Compound; Symmetry; Case; Method; Remark; Result
alpha-silicon nitride; -; point defect Auᵢ; r2SCAN with HSE06 band edges; "a lower state may be missing; spin-orbit coupling matters here, and is left out; less sure for a partly filled d or f shell; a charge may not be stable; an unsure finite-size correction; the carriers may be the host's own; the host's gap may be too narrow"; "transition level above valence band (-3/-5) 6.02 eV; transition level below conduction band (-3/-5) 0.11 eV"
amorphous InGaZnO4 of low density (5.24 g/cm³); -; O atom (bonded to 4 In at 2.11 to 2.50 Å), defect-free, quenched sample 2; r2SCAN; "such values missed their lab check; a learned potential made the glass"; "quadrupole coupling C_Q of ¹⁷O 3.15 MHz; field-gradient asymmetry η 0.55"
Al₇InN₈; No. 8; point defect Gd_{Al}, an ordered alloy, on the 2a site with 4 N neighbours at a mean 1.91 Å; DD-RSH-CAM; -; emission width at 300 K (electron capture at charge +1) 0.52 eV
(Li, P)-codoped w-GaN with Li on 12.5% and P on 12.5% of cation sites; -; stress-free, one quasi-random Ga36Li6P6N48 cell, single domain; r2SCAN+rVV10; not checked against measurements; "piezoelectric constant e33 0.38 C/m²; piezoelectric constant e31 -0.34 C/m²; piezoelectric constant e15 -0.25 C/m²; piezoelectric constant e31,f of a clamped film -0.44 C/m²"
SiFI(ads) → SiI(ads) + F(ads) on Si-terminated Mo₃Si(110); -; -; harmonic transition-state theory on RPBE//rev-vdW-DF2; "a lower path, on which other bonds change too, may exist; the barrier may be too low, as DFT didn't follow the whole path"; "log10 of the forward rate constant in s⁻¹ (200 °C) 1.2; log10 of the forward rate constant in s⁻¹ (300 °C) 3.3; log10 of the forward rate constant in s⁻¹ (400 °C) 4.7; log10 of the backward rate constant in s⁻¹ (300 °C, per site at unit coverages) 3.4"
the aqueous equilibrium [TiO(H2O)5]²⁺ + C2H4O2 ⇌ [TiO(C2H4O2)(H2O)4]²⁺ + H2O; -; ligand, in any protonation state: acetate; ωB97M-V/SMD//B3LYP-D4 with 12 explicit outer waters plus a DLPNO-CCSD(T) correction found without them; not checked against measurements, and ωB97M-V/SMD's mean absolute error on binding constants is 1.8 log units; log10 of the equilibrium constant at 25 °C -1.3
beta-silicon carbide; -; point defect Co_{Si}, in its lowest form at each charge; DD-r2SCAN; not checked against measurements; "lowest principal value of the elastic dipole (positive if it expands the crystal) (charge 0) -0.7 eV; middle principal value of the elastic dipole (positive if it expands the crystal) (charge 0) -0.7 eV; highest principal value of the elastic dipole (positive if it expands the crystal) (charge 0) 7.5 eV"
one Ta atom on a perfect, vacancy-free 1H-WS₂ ML sheet (freestanding); -; where it lands; r2SCAN+rVV10; this method missed its lab check; distance from the sheet's mid-plane 3.05 Å
aluminum nitride; -; diffusion of interstitial Sn, path: the lowest for long-range travel within one plane, charge 0; r2SCAN; "depends on the cell's size; not checked against measurements"; migration barrier 1.35 eV
tungsten carbide; No. 187; hydrogen atoms randomly occupying carbon lattice sites, 2.9 per 100 lattice sites, or 6% of the C sites; PBEsol; -; "root-mean-square displacement of the atoms from their lattice sites 0.03 Å; largest principal strain against the perfect crystal at equal volume (in any cell, uncertain by up to 2 points) 0.4 %"
diamond cubic Si; Fd-3m; Al on Si's site next to interstitial O, charge 0, spin 1/2, about Cs symmetry, nucleus: Si with 3 Si at 2.31 to 2.34 Å and 1 Al at 2.55 Å, with the most spin; HSE06; "this charge is never the stable one; probably depends on the cell's size; sensitive to the k-mesh"; "net spin on the atom (in its Voronoi cell) 0.290 electrons; net s spin on the atom (in its PAW sphere) 0.007 electrons; net p spin on the atom (in its PAW sphere) 0.120 electrons; net d spin on the atom (in its PAW sphere) 0.004 electrons"
Si-terminated IrSi(011) surface with adsorbed O atoms (lattice axes b < a < c); -; 1.57 nm² cell; rev-vdW-DF2; lies above a mixture of thinner and denser layers in rev-vdW-DF2; "work function (2.5 per nm²) 5.76 eV; mean Bader charge per adsorbate (2.5 per nm²) -1.27 e"
hydrolysis in liquid water of the Si–C linkage of a Si(OSiH₃)₂(OH)-CH₃ cluster representing a low-dielectric-constant organosilicate; -; 3 further explicit waters, in pure water, an alternative to the lowest path found, direct path with no adduct; r2SCAN-D4/SMD//B3LYP-D4; this method missed its lab check; Gibbs energy barrier at 25 °C (largest rise from the reactants or any minimum reached first) 188.0 kJ/mol
TiO₂ (anatase, (101) surface, no adsorbates); -; ordered monolayer of the thiol C12H26S (R-SH → RS* + H*, R = dodecyl, H* on a surface anion), 2.58 molecules per nm², 1 per cell; BEEF-vdW on rev-vdW-DF2 geometries; "not checked against measurements; protons moved, so the layer isn't quite the equation's product"; reaction energy per molecule (from the uncoated surface and the gas, negative if favourable) -1.35 eV
gas-phase abstraction Rh(EtCp)(chd) + H → Rh(cyclo[C(CH2CH2)CHCHCHCH])(chd) + H2; -; chd: 1,3-cyclohexadiene; transition-state theory with Eckart tunneling on PBE0-D3(BJ)//ωB97X-D3(BJ); "not checked against measurements; the pair may be trapped as a complex"; "log10 of the rate constant in cm³ molecule⁻¹ s⁻¹ (100 °C, high-pressure limit) -14.5; log10 of the rate constant in cm³ molecule⁻¹ s⁻¹ (200 °C, high-pressure limit) -13.8; log10 of the rate constant in cm³ molecule⁻¹ s⁻¹ (300 °C, high-pressure limit) -13.2; log10 of the rate constant in cm³ molecule⁻¹ s⁻¹ (400 °C, high-pressure limit) -12.9"
Rh(CH₂CHCH₂)₃* dissociation into Rh(CH₂CHCH₂)₂* and CH₂CHCH₂* on Rh(111) with 3.8 preadsorbed NH per nm²; -; 1.57 nm² cell; r2SCAN+rVV10//rev-vdW-DF2; "the same calculation in rev-vdW-DF2 missed its lab check on clean surfaces' barriers; the clean surface was searched harder than the layer; only an estimate, as no saddle converged; the slab's lower magnetic state isn't used; it binds differently on the clean surface; the clean surface's value is doubtful"; energy of the transition state less that on the clean surface, both relative to the gas 0.32 eV